Calculated properties

formula	space group	case	theory	remark	result
Ni2B3	P63/mmc	-	MACE-MPA-0 (machine-learned potential)	doubtful: it relaxed to a cell whose proportions differ from the given one's by over 8%	formation energy 0.02 eV/atom
SO3	P21/c	(001)-plane biaxial strain: +1%	HSE06+BSE	-	binding energy of the lowest direct exciton 2.262 eV; energy of the lowest bright exciton 5.726 eV; onset of strong absorption (10 per μm) 5.585 eV; reflectance at 589 nm 6.659 %; refractive index at 589 nm 1.696
indium sulfide (In3S4)	C2/m	-	PET-OMat-S (machine-learned potential)	-	shear modulus (Hill average) 26.46 GPa; Young's modulus (Hill average) 65.60 GPa; Poisson's ratio (Hill average) 0.240; longitudinal speed of sound in a polycrystal 4.034 km/s; transverse speed of sound in a polycrystal 2.360 km/s; elastic Debye temperature 271.6 K
cesium cobalt sulfide (CsCoS2)	Immm	(100)-plane biaxial strain: -1.5%	r²SCAN	-	density of states within about 0.2 eV of the Fermi level 0.392 states/eV per atom; spin polarisation near the Fermi level 54.98 %; largest spin moment on one atom 2.456 μB; energy relative to the unstrained cell 1.222 meV/atom; mean in-plane stress, positive in tension -0.454 GPa
lanthanum manganese oxide (LaMn7O12)	Im-3	-	r²SCAN	-	volume 10.4 Å³/atom
Sc2SeTe2	R-3m	(0001)-plane biaxial strain: +2.4%	r2SCAN+rVV10	-	energy relative to the unstrained cell 9.613 meV/atom; mean in-plane stress, positive in tension 2.251 GPa
cadmium mercury sulfide (Cd3HgS4)	R3m	(11-20)-plane biaxial strain: +3%	AM05	-	computed smallest direct gap 0.500 eV
C18H10S4	P-1	P = 6 GPa	rVV10	-	hole mass (harmonic mean over directions) 0.591 m_e